Computed values

Compound  Space group  System  measured  Theory  Remark  Result
CaIrGaSn  Cmc21  -  -  DFT-PBEsol  -  Debye temperature from elastic constants 261.0 K
Ru<sub>3</sub>Ni<sub>3</sub>GeSi<sub>5</sub>  P4mm  -  -  hybrid DFT (HSE06)  -  K<sub>0</sub> 207 GPa
SnV<sub>2</sub>Te<sub>4</sub>  C2/m  -  -  DFT-PBEsol  -  cell volume per atom 24.5 Å^3/atom
NaLiV2Se3S  C2/m  -  -  evGW0@r2SCAN  -  theoretical direct band gap 1.075 eV
C<sub>8</sub>H<sub>20</sub>AsLiO<sub>4</sub>  C2/c  pressurized to 6 GPa  -  r2SCAN+D3(BJ)  doubtful: the result may have an error that comes from the set-up or the analysis  maximum spin magnetic moment on a single atom 0.866 μ_B
ordered CdSe<sub>0.5</sub>Te<sub>0.5</sub>  P-4m2  -  -  DFT (LDA)  -  cell volume per atom 30.4 Å^3/atom
Zr2PbP  P63/mmc  -1% biaxial strain in the (10-10) plane  -  BLYP  doubtful: the average over energy may be far from the value at the Fermi level itself, and can even change the other way  near-Fermi-level density of states (DOS, window half-width ≈ 0.2 eV) 0.755 states/eV per atom
Cs<sub>2</sub>BaZn<sub>2</sub>Te<sub>4</sub>  C2/m  -  -  DFT-PBEsol  without LO-TO splitting  ω<sub>max</sub>(Γ) 193 cm^-1
ScSeF  C2/m  -  -  vdW-DF-cx  -  hole effective mass (harmonic mean over directions) 0.735 m₀
ordered BaRu<sub>2</sub>As<sub>1.5</sub>P<sub>0.5</sub>  Amm2  -  -  DFT-PBEsol  -  K<sub>0</sub> 89 GPa
AuPd<sub>2</sub>CuSn<sub>2</sub>  P3m1  uniaxial [1-100] strain of +1%  -  PET-OMat-S (machine-learned potential)  -  strain energy -0.193 meV/atom; stress along the uniaxial loading direction (positive for tension) -0.280 GPa
ordered Cd<sub>0.8</sub>Zn<sub>0.2</sub>Se<sub>0.2</sub>Te<sub>0.8</sub>  R3m  -  -  DFT-PBEsol  -  hole effective mass (harmonic mean over directions) 0.135 m₀
Zr<sub>4</sub>WMn<sub>5</sub>  P4/mmm  -  -  PET-OMat-S (machine-learned potential)  -  K<sub>0</sub> 150 GPa
Bi<sub>4</sub>SnSe<sub>4</sub>  C2/m  -  -  hybrid DFT (HSE06)  doubtful: the gap is so narrow that the bands may be crossed or inverted  theoretical band gap 0.12 eV
SrCaNI  P6<sub>3</sub>mc  -  -  BEEF-vdW  -  cell volume per atom 25.8 Å^3/atom
Ta<sub>3</sub>W<sub>5</sub>  R32  -  -  MACE-MPA-0 (machine-learned potential)  -  formation enthalpy 0.03 eV atom⁻¹
ZnAl2B6  P63/mmc  -  -  DFT (r2SCAN)  -  near-Fermi-level density of states (DOS, window half-width ≈ 0.4 eV) 0.105 states/eV per atom; E<sub>rel</sub> (reference: P6/mmm ordering, 50% unlike pairs) 5.495 meV/atom
N-Nb<sub>2</sub>O<sub>5</sub>  C2/m  -  Nb2O5 (orthorhombic, Pbam): band gap = 3.5 eV  hybrid DFT (HSE06)  -  theoretical direct band gap 3.606 eV
Sn<sub>2</sub>TiTe<sub>2</sub>Se<sub>4</sub>  C2/m  biaxially strained by -3% in the (001) plane, cell otherwise fixed  -  rev-vdW-DF2  doubtful: it relaxed to a cell whose proportions differ from the given one's by over 8%  near-Fermi-level density of states (DOS, window half-width ≈ 0.2 eV) 0.605 states/eV per atom; strain energy 17.40 meV/atom; ⟨σ<sub>∥</sub>⟩ (tension positive) -3.677 GPa
Ca3MgW4O16  C2  -  -  MACE-MPA-0 (machine-learned potential)  -  K<sub>0</sub> 94 GPa
Ga3BN2P2  P3m1  at 12 GPa  -  DFT (r2SCAN)  -  near-Fermi-level density of states (DOS, window half-width ≈ 0.2 eV) 0.091 states/eV per atom
Mg8SeTe7  Pmm2  +3% uniaxial strain along [010]  -  DFT (LDA)  -  electron effective mass 0.16 m₀
MnFeZrGe2  I-4m2, No. 119  -  -  DFT (r2SCAN)  -  near-Fermi-level density of states (DOS, window half-width ≈ 0.2 eV) 0.478 states/eV per atom; DOS spin polarization near E<sub>F</sub> 36.76 %; maximum spin magnetic moment on a single atom 2.916 μ_B
Sc<sub>5</sub>FeAg<sub>4</sub>  P4/mmm  -  -  DFT (r2SCAN)  -  formation enthalpy -0.20 eV atom⁻¹
AuCu2Al  F-43m  -  -  EAM (force field)  without LO-TO splitting  ω<sub>max</sub>(Γ) 235 cm^-1
Ti2CdI4  C2/m  -0.8% biaxial strain in the (001) plane  -  DFT-PBEsol  -  cell volume per atom 31.5 Å^3/atom
Ti4Au3  I4/mmm  -  -  DFT-PBEsol  -  theoretical band gap 0.00 eV
Ni<sub>2</sub>Au<sub>3</sub>CuSn<sub>6</sub>  P-31m  (0001)-plane biaxial strain: +0.5%  -  DFT (r2SCAN)  -  theoretical band gap 0.00 eV
K2AgAuSe2  C2/m  -  -  r2SCAN+D3(BJ)  -  formation enthalpy -0.81 eV atom⁻¹
TlCu3Se2  C2/m  +3% biaxial strain in the (001) plane, other dimensions held  -  hybrid DFT (HSE06)  -  theoretical band gap 1.15 eV
PtZrSe3Te  Pm  -0.75% uniaxial strain along [001]  -  hybrid DFT (HSE06)  doubtful  theoretical band gap 0.31 eV
Mn<sub>4</sub>CoIr<sub>7</sub>Al<sub>4</sub>  P-43m  -  -  TM  -  near-Fermi-level density of states (DOS, window half-width ≈ 0.4 eV) 0.499 states/eV per atom; DOS spin polarization near E<sub>F</sub> 92.59 %; maximum spin magnetic moment on a single atom 3.260 μ_B